Simulation summary

We ran rev-vdW-DF2 on CH$_3$* → CH$_2$* + H* on CH$_3$-precovered Mo(110) (5.3 CH$_3$/nm²) (surface cell area 1.12 nm²) (remark: not checked against measurements; the layer rearranges into a higher form than its reference, and a lower one may exist) and found that its reaction energy with each species adsorbed separately is -0.53 eV.
When a Si atom (in C3H9OSi; bonded to O and 2 C, and to O of the surface) of the adsorbed product of the step O-SiMe3* + H2O2 → O-SiMe2(OMe)* + H2O (earlier: SiMe3(NMe2) binds at O-H and loses NMe2 as HNMe2) on α-cristobalite SiO$_2$ (101) with silanol number α$_{OH}$ = 4.9 nm⁻² (single silanols) (adsorbed at an areal density of 0.61/nm²) is calculated with r²SCAN ΔSCF on r²SCAN+rVV10 geometries (remark: its lab check passed, but had no case like this; the product may have lower forms), the binding energy E$_b$ of the silicon 2p3/2 level with respect to the vacuum level of the surface without adsorbates (calibrated to one measured line) is 107.33 eV, the ΔBE(Si 2p3/2) vs. the substrate peak is -1.31 eV, the Si 2p3/2 CLS in the initial-state approximation, relative to the substrate peak is -1.19 eV and the screening component of the substrate-referenced silicon 2p3/2 binding-energy shift is -0.12 eV.
We ran CCSD(T)//ωB97X-D3(BJ) on gaseous AlF3(NCMe) (name: (acetonitrile)trifluoroaluminium) (remark: not checked against measurements) and found that its IE_v is 13.62 eV, its adiabatic ionisation energy is 12.46 eV, its adiabatic electron affinity (AEA) is 0.90 eV and its negative-ion vertical detachment energy is 2.39 eV.
When SiCl$_4$ adsorbed on hydroxylated tetragonal SrTiO$_3$(001), SrO-terminated, with 3.3 OH bridging two Sr and 3.3 lattice OH per nm² (non-dissociative adsorption, θ = 0.83 nm⁻²) is calculated with HSE06-D3//r²SCAN+rVV10 (remark: not checked against measurements; the real surface's reconstruction is left out; the surface is metastable, as it has a lower form; at best metastable, as a reacted form is lower in r2SCAN+rVV10; a bond of the surface opens), the E$_{slab}$+ads − E$_{slab}$ − E$_{ads}$,free is -3.17 eV.
When F2 adsorbed on Si(100)-(2×1), with one F on each dimer atom (coverage 0.85 per nm², intact) is calculated with RPBE-D3//r²SCAN+rVV10 (remark: not checked against measurements; at best metastable, as a reacted form is lower in r2SCAN+rVV10), the E$_{slab}$+ads − E$_{slab}$ − E$_{ads}$,free is -0.05 eV.
We ran PBE0-D3(BJ)//ωB97X-D3(BJ) on the dissociation of gaseous MgS into Mg and S atoms (remark: not checked against measurements) and found that its energy required to break the bond at T = 0 K is 2.09 eV.
When a neutral Au atom interacting with a neutral Hg atom in vacuum (lowest unrestricted SCF solution located) is calculated with scalar-relativistic MP2 (remark: unlike r2SCAN's), the twice the total spin projection (2S_z) at 0.45 Å is 3.
We ran DD-RSH-CAM on fluorine substituting for oxygen in cubic O$_3$Y$_2$ (Ia$\bar{3}$) (remark: a lower state may be missing; the host's gap may be too wide; this method missed its lab check) and found that its (+1/0) charge transition level above the VBM is 6.11 eV and its (+1/0) charge transition level below the CBM is 0.97 eV.
We ran DFT (r2SCAN) on an O atom (bonded to 1 In and 2 Ga; to 1 In and 3 Ga without the defect; 2.10 Å from the defect) at an O vacancy (charge +2; the missing O was bonded to 3 In and 1 Ga; nearest metals In at 2.2 Å, Ga at 2.3 Å, In at 2.5 Å, In at 2.6 Å and Ga at 3.8 Å) in amorphous InGaO_x (In/Ga = 1/1) (remark: not checked against measurements; a learned potential made the glass; without the cell's charged background, about 0.2 eV higher per unit of positive charge; with the core hole its sign may differ) and found that its initial-state O 1s core-level shift (CLS) from the mean O binding energy in the defect-free film is 0.29 eV and its initial-state contribution to the O 1s binding energy shift, referenced to the same atom with no defect present is 0.41 eV.
We ran DFT (r2SCAN) on the carbon interstitial in cubic Al$_2$Pt (Fm$\bar{3}$m) (lowest-energy site, C coordinated by 1 Pt and 4 Al, host Pt pushed off lattice sites) (remark: rough, from a coarse k-mesh) and found that its Ω$_{rel}$ is 9.8 Å3.
When the reaction SiF* → F* + Si* on Mo/Si-terminated tetragonal MoSi2(110) is calculated with harmonic transition-state theory on r²SCAN+rVV10//rev-vdW-DF2 (remark: the same calculation in rev-vdW-DF2 missed its lab check on barriers), the log10 of the forward rate constant in s⁻¹ at 200 °C is 3.2, the log10 of the forward rate constant in s⁻¹ at 300 °C is 4.9, the log10 of the forward rate constant in s⁻¹ at 400 °C is 6.0 and the base-10 logarithm of the per-site reverse rate constant in s⁻¹ at 300 °C and unit coverages is 6.6.
We ran DFT (r2SCAN) on an In atom (bonded to 6 O; 3.34 Å from the defect) at interstitial H (charge -1; as H on metal; nearest metals Zn at 1.7 Å, Zn at 1.8 Å, Zn at 1.9 Å, In at 3.3 Å and In at 3.3 Å) in a-In–Ga–Zn–O with cation ratio In:Ga:Zn = 5:1:3 (remark: not checked against measurements; a learned potential made the glass; usually not the lowest form at this charge; without the cell's charged background, about 0.2 eV higher per unit of positive charge; with the core hole its sign may differ) and found that its initial-state In 1s core-level shift (CLS) from the mean In binding energy in the defect-free film is -0.43 eV and its initial-state contribution to the In 1s binding energy shift, referenced to the same atom with no defect present is -0.08 eV.
When a Zn atom (neighbours O at 1.91, 1.96, 1.99 and 2.03 Å; nearest metal Zn at 2.91 Å) in amorphous InGaZnO$_4$ quenched at 270 K/ps (defect-free, melt-quenched sample 2) is calculated with HSE06 ΔSCF on r²SCAN geometries (remark: not checked against measurements; a learned potential made the glass), the XPS chemical shift ΔE$_b$ of the Zn 2p level relative to its mean in the defect-free film is -0.01 eV.
We ran r²SCAN with HSE06 band edges on tungsten substituting for zirconium in orthorhombic O$_2$Zr (Pca2$_1$) (using elemental reference phases for the atomic chemical potentials) (remark: not checked against measurements) and found that its formation energy for E$_F$ in the middle of the band gap is 4.85 eV and its ground-state defect charge for E$_F$ − E$_V$ = E$_g$/2 is 2 e.
We ran r²SCAN+rVV10 on a freestanding (011)-oriented HfO$_2$ thin film 8 cation layers thick, cut from the ferroelectric orthorhombic Pca2_1 phase (c as the polar axis, uptake of 4 H$_2$O per surface in a 37 Å² cell) (remark: not checked against measurements; includes the effect of the field from its faces' net charge) and found that its surface excess energy per unit area relative to the parent crystal and gaseous H$_2$O at 0 K, averaged over both sides is -0.296 J m⁻² and its energy with respect to the bulk monoclinic (P21/c) phase and isolated H$_2$O at 0 K is -40.9 meV per cation.
We ran r²SCAN+rVV10 on a regular Si-Ge bond near the interface of SiO2 on Ge(001) (0.2 Å into the amorphous SiO2 from interface 2, total charge 0, reaction: Si-Ge + H2 → Si-H + H-Ge) (remark: one path at one site in one model; the reactants have a lower arrangement; not checked against measurements) and found that its forward reaction barrier is 2.05 eV and its energy difference between final and initial states, E$_f$ − E$_i$ is 0.79 eV.
When the H-O interstitial pair in cubic Al (Fm$\bar{3}$m) (108 atoms in the defect-free supercell) is calculated with PBEsol on rescaled r²SCAN geometries (remark: not checked against measurements; takes r2SCAN's k-mesh correction, which is too large for this functional), the E$_{bind}$ for the most energetically favourable geometry found (positive if bound) is 0.108 eV.
When the etch step *RhF3 + *F → RhF4(g) (the Rh is an adatom, and takes F from the terrace) on Rh(111) with a terrace F density of 9.1 per nm² (0.99 nm² surface cell) is calculated with rev-vdW-DF2//r²SCAN+rVV10 (remark: not checked against measurements; its electronic state is in doubt; r2SCAN+rVV10's magnetism here may be an artefact; the open-shell product is less sure), the E$_a$,overall (largest rise from any state to a later one, incl. desorption) is 2.41 eV.
When wurtzite ZnO with Li on 4.17% of the cation sites and Y on 4.17% of the cation sites (stress-free, one quasi-random Zn44Li2Y2O48 cell) is calculated with hybrid DFT (HSE06) (remark: not checked against measurements), the static k value perpendicular to the c-axis at fixed strain is 8.26 and the static dielectric constant parallel to c at constant strain, ε$_∥$^S is 9.71.
We ran optB88-vdW//rev-vdW-DF2 on NbF$_3$* → NbF$_2$* + F* on the Si-terminated NbSi$_2$(10$\bar{1}$2) surface (remark: this method puts whole depositions too far uphill; the surface itself rearranges) and found that its reaction energy with each species adsorbed separately is -0.13 eV.
When the reaction Al(C$_2$H$_5$)$_2$* + IrCl(CO)$_3$* → Al(C$_2$H$_5$)$_2$Cl* + Ir(CO)$_3$* on the Al/Ir-terminated IrAl(110) surface is calculated with harmonic transition-state theory on optB88-vdW//rev-vdW-DF2 (remark: the same calculation in rev-vdW-DF2 missed its lab check on barriers; only an estimate, as no saddle converged), the log10 of the forward rate constant in s⁻¹ at 200 °C, per site at unit coverages is 13.0, the log10 of the forward rate constant in s⁻¹ at 300 °C, per site at unit coverages is 13.1, the log10 of the forward rate constant in s⁻¹ at 400 °C, per site at unit coverages is 13.1 and the base-10 logarithm of the per-site reverse rate constant in s⁻¹ at 300 °C and unit coverages is 4.7.
When Cl_i in a-Ga-Zn-O (Ga:Zn = 1:5) (mean over sites, E$_F$ = E$_c$, versus ½Cl$_2$) is calculated with DFT (r2SCAN) (remark: a learned potential made the glass; not checked against measurements), the defect formation energy E^f[X^q] for q = -1 is -1.47 eV.
We ran LAK on r²SCAN geometries on a Ga atom (bonded to 4 O at 1.81 to 1.89 Å) in a-In–Ga–Zn–O with cation ratio In:Ga:Zn = 1:4:1 (defect-free, melt-quenched sample 1) (remark: such values missed their lab check; a learned potential made the glass; the sign means little, as η is near 1) and found that its NQCC C_Q for Ga-71 is -15.3 MHz.
We ran scalar-relativistic Hartree-Fock on an isolated pair of neutral Br and Xe atoms (lowest electronic state found, classical scattering by the repulsive part of the potential, by centre-of-mass energy) (remark: not checked against measurements) and found that its diffusion cross-section Q⁽¹⁾ at E = 100 eV is 5.69 Å², its diffusion cross-section Q⁽¹⁾ at E = 300 eV is 3.43 Å², its diffusion cross-section Q⁽¹⁾ at E = 1000 eV is 1.84 Å² and its diffusion cross-section Q⁽¹⁾ at E = 3000 eV is 0.956 Å².